{"compound": "layered hexagonal ScN", "method": "PBEsol", "unit cell dimension a [Å]": 3.690, "c [Å]": 4.454}
{"compound": "monoclinic Ge2STe", "space_group": "Pm", "method": "PBEsol", "unit cell dimension a [Å]": 4.161, "b lattice parameter [Å]": 3.961, "c [Å]": 5.804, "conventional unit-cell parameter β [°]": 93.42}
{"compound": "monoclinic Ni3CoGe2Si2", "space_group": "Pm", "system": "Ga-for-Ge substitution (Ga_Ge) (6-fold site), x_Ga = 12.5%", "method": "PBEsol", "unit cell dimension a [Å]": 5.287, "b lattice parameter [Å]": 3.237, "c [Å]": 5.769, "mean dopant–neighbour distance over the 6 closest atoms [Å]": 2.398, "ΔV_atom/V_atom [%]": -0.079}
{"compound": "hexagonal SnNaSb", "space_group": "P63mc", "system": "Se-for-Sb substitution (Se_Sb), 1 of 8 replaced", "method": "r²SCAN", "unit cell dimension a [Å]": 4.315, "c [Å]": 11.71, "mean dopant–neighbour distance over the 7 closest atoms [Å]": 3.101, "ΔV_atom/V_atom [%]": -1.032}